Calculated properties

r2SCAN+U predicts that the (2-21) facet of Ni5Na4O10 (space group P-1, triclinic) has an energy change upon H2O adsorption on a metal or metalloid ion of -0.78 eV, an energy change upon NH3 adsorption on a metal or metalloid ion of -0.50 eV and an adsorption energy difference (H2O minus NH3) at a metal or metalloid cation site of -0.28 eV.

r2SCAN meta-GGA predicts that the (001) facet of Ti4Sr3BaO12 (space group P4/mmm, tetragonal) (remark: with the H2O split) has an energy change upon H2O adsorption on a metal or metalloid ion of -1.17 eV and an adsorption energy difference (CO minus H2O) at a metal or metalloid cation site of 0.69 eV.

r2SCAN meta-GGA gives the (130) facet of Sr4LaO10B3 (space group Cm, monoclinic) (remark: with the H2O split) an energy change upon H2O adsorption on a metal or metalloid ion of -1.91 eV and an adsorption energy difference (H2O minus NH3) at a metal or metalloid cation site of -0.76 eV.

r2SCAN+U gives the (100) surface of YMoO3 (space group Pnma) (on: cation) (remark: with the H2O split) an energy change upon H2O adsorption on a metal or metalloid ion of -2.59 eV.

r2SCAN+U predicts that the (001) surface of MnTeO3 (space group Pnma) has an energy change upon H2O adsorption on a metal or metalloid ion of -0.61 eV, an energy change upon CO adsorption on a metal or metalloid ion of -0.20 eV and an adsorption energy difference (CO minus H2O) at a metal or metalloid cation site of 0.41 eV.

r2SCAN+U gives the (100) surface of Fe2Ge3O8 (space group P43212) (on: cation) (remark: with the H2O split) an energy change upon H2O adsorption on a metal or metalloid ion of -1.42 eV.

r2SCAN meta-GGA predicts that the (110) facet of CdMgPbO4 (space group Imma, orthorhombic) has an energy change upon H2O adsorption on a metal or metalloid ion of -1.16 eV, an energy change upon NH3 adsorption on a metal or metalloid ion of -1.13 eV and an adsorption energy difference (H2O minus NH3) at a metal or metalloid cation site of -0.02 eV.

r2SCAN meta-GGA predicts that the (01-12) facet of 3R-copper(I) gallium oxide has an energy change upon H2O adsorption on a metal or metalloid ion of -0.69 eV, an energy change upon CO adsorption on a metal or metalloid ion of -0.31 eV and an adsorption energy difference (CO minus H2O) at a metal or metalloid cation site of 0.37 eV.

r2SCAN meta-GGA gives the (001) surface of NaNd(SeO4)2 (space group P-1) (on: cation) an energy change upon H2O adsorption on a metal or metalloid ion of -0.95 eV, an energy change upon NH3 adsorption on a metal or metalloid ion of -1.09 eV and an adsorption energy difference (H2O minus NH3) at a metal or metalloid cation site of 0.14 eV.

r2SCAN meta-GGA predicts that the (010) surface of LiNb7O12 (space group P21/c) has an energy change upon H2O adsorption on a metal or metalloid ion of -1.16 eV, an energy change upon NH3 adsorption on a metal or metalloid ion of -1.36 eV and an adsorption energy difference (H2O minus NH3) at a metal or metalloid cation site of 0.20 eV.

r2SCAN meta-GGA predicts that the (001) facet of Gd2BaSi3O10 (space group P2_1/m, monoclinic) has an energy change upon H2O adsorption on a metal or metalloid ion of -1.25 eV, an energy change upon NH3 adsorption on a metal or metalloid ion of -1.14 eV and an adsorption energy difference (H2O minus NH3) at a metal or metalloid cation site of -0.11 eV.

r2SCAN meta-GGA gives the (100) facet of perovskite gadolinium manganite (remark: with the H2O split) an energy change upon H2O adsorption on a metal or metalloid ion of -1.64 eV and an adsorption energy difference (H2O minus NH3) at a metal or metalloid cation site of -0.52 eV.

r2SCAN meta-GGA predicts that the (100) facet of CaNaAsO4 (space group Pnma, orthorhombic) (on: cation) (remark: with the H2O split) has an energy change upon H2O adsorption on a metal or metalloid ion of -1.55 eV and an adsorption energy difference (H2O minus NH3) at a metal or metalloid cation site of -0.46 eV.

r2SCAN meta-GGA gives the (100) facet of CaTe3O8 (space group C2/c, monoclinic) an energy change upon H2O adsorption on a metal or metalloid ion of -0.81 eV, an energy change upon NH3 adsorption on a metal or metalloid ion of -0.75 eV and an adsorption energy difference (H2O minus NH3) at a metal or metalloid cation site of -0.06 eV.

r2SCAN+U predicts that the (001) facet of Fe4Y3GdO12 (space group Pm, monoclinic) (remark: with the H2O split) has an energy change upon H2O adsorption on a metal or metalloid ion of -1.86 eV and an adsorption energy difference (CO minus H2O) at a metal or metalloid cation site of 1.39 eV.

r2SCAN+U gives the (100) facet of Mn5O8 (space group C2/m, monoclinic) (on: cation) an energy change upon H2O adsorption on a metal or metalloid ion of -0.96 eV, an energy change upon NH3 adsorption on a metal or metalloid ion of -1.10 eV and an adsorption energy difference (H2O minus NH3) at a metal or metalloid cation site of 0.13 eV.

r2SCAN meta-GGA gives the (11-1) facet of TaLaBa2O6 (space group C2/m, monoclinic) (remark: with the H2O split) an energy change upon H2O adsorption on a metal or metalloid ion of -1.71 eV and an adsorption energy difference (CO minus H2O) at a metal or metalloid cation site of 1.31 eV.

r2SCAN+rVV10 gives the (001) facet of MoGa2O6 (space group P4_2/mnm, tetragonal) (on: cation) (remark: with the H2O split) an energy change upon H2O adsorption on a metal or metalloid ion of -1.64 eV and an adsorption energy difference (CO minus H2O) at a metal or metalloid cation site of 1.03 eV.

r2SCAN meta-GGA predicts that the (110) facet of beta-lithium orthophosphate (space group Pmn2_1, orthorhombic) has an energy change upon H2O adsorption on a metal or metalloid ion of -0.78 eV, an energy change upon NH3 adsorption on a metal or metalloid ion of -0.65 eV and an adsorption energy difference (H2O minus NH3) at a metal or metalloid cation site of -0.13 eV.

r2SCAN meta-GGA gives the (101) facet of åkermanite-type MnBa2Ge2O7 (remark: with the H2O split) an energy change upon H2O adsorption on a metal or metalloid ion of -1.11 eV and an adsorption energy difference (CO minus H2O) at a metal or metalloid cation site of 0.57 eV.

r2SCAN meta-GGA predicts that the (100) surface of NaAgGa2O4 (space group I-4) (remark: with the H2O split) has an energy change upon H2O adsorption on a metal or metalloid ion of -1.56 eV and an adsorption energy difference (CO minus H2O) at a metal or metalloid cation site of 0.69 eV.

r2SCAN+U with 4 eV on Fe predicts that the (211) facet of spinel iron(II) orthogermanate (on: cation, u: Fe 4) (remark: with the H2O split) has an energy change upon H2O adsorption on a metal or metalloid ion of -2.96 eV.

r2SCAN+U predicts that the (110) facet of VY3O6 (space group Cmc2_1, orthorhombic) (on: cation) (remark: with the H2O split) has an energy change upon H2O adsorption on a metal or metalloid ion of -1.61 eV and an adsorption energy difference (H2O minus NH3) at a metal or metalloid cation site of -0.61 eV.

r2SCAN meta-GGA predicts that the (10-12) surface of Mg2VO3 (space group P-3m1) has an energy change upon H2O adsorption on a metal or metalloid ion of -0.71 eV, an energy change upon NH3 adsorption on a metal or metalloid ion of -0.86 eV and an adsorption energy difference (H2O minus NH3) at a metal or metalloid cation site of 0.15 eV.